| compound | system | method | remark | maximum zone-center phonon frequency (no LO-TO splitting) [1/cm] |
|---|---|---|---|---|
| PtS2 | sheet, +1.2% biaxial strain in its plane | rSCAN | without LO-TO splitting | 332 |